According to HSE12s+SOC, IrPtNi₂Al₄ (#107) (+3% uniaxial strain along [110], other dimensions held) has an electronic density of states near the Fermi level (within about 0.2 eV) of 0.286 states/eV per atom.
At the r²SCAN level, SrAg₅ (#216) shows an electronic density of states near the Fermi level (within about 0.2 eV) of 0.463 states/eV per atom, a G_Hill of 14.60 GPa, a polycrystalline Young's modulus (Hill) of 40.94 GPa, a C11 of 86.47 GPa, a C12 of 61.79 GPa and a C44 of 16.33 GPa.
According to r²SCAN, CoTaMo₄ (#65) has an electronic density of states near the Fermi level (within about 0.2 eV) of 0.757 states/eV per atom, a DOS spin polarization near E_F of 10.76 % and a largest atomic spin magnetic moment of 1.933 μ_B.
According to PBEsol+D3(BJ), La6Al2NO (Fm-3m) (-3% biaxial strain in the (110) plane) (remark: doubtful) has an electronic density of states near the Fermi level (within about 0.2 eV) of 0.460 states/eV per atom.
According to r²SCAN, Hf₂Ti₂PdCu (#65) (-2.4% biaxial strain in the (001) plane) has an electronic density of states near the Fermi level (within about 0.2 eV) of 0.619 states/eV per atom, a strain energy E_s of 11.62 meV/atom and a mean in-plane stress σ_∥ (positive = tensile) of -4.460 GPa.
According to rev-vdW-DF2, TiMnTe4 (C2/m) has an electronic density of states near the Fermi level (within about 0.2 eV) of 0.634 states/eV per atom, a DOS spin polarization near E_F of 3.53 % and a largest atomic spin magnetic moment of 2.920 μ_B.
At the PBEsol level, TaZn8 (I4/mmm) shows an electronic density of states near the Fermi level (within about 0.2 eV) of 0.290 states/eV per atom.
According to PBEsol, V2W2Mo3 (C2/m) has an electronic density of states near the Fermi level (within about 0.2 eV) of 0.502 states/eV per atom.
According to MS2, Ga3BN3P (Cm) (at 9 GPa) has an electronic density of states near the Fermi level (within about 0.2 eV) of 0.024 states/eV per atom.
According to r²SCAN, Sr₂Zn₄GeSi₃ (#115) has an electronic density of states near the Fermi level (within about 0.2 eV) of 0.187 states/eV per atom.
According to r²SCAN, Lu3PdNi2 (P4/mmm) has an electronic density of states near the Fermi level (within about 0.2 eV) of 0.538 states/eV per atom.
At the r²SCAN level, HgInSb (C2/m) shows an electronic density of states near the Fermi level (within about 0.2 eV) of 0.370 states/eV per atom.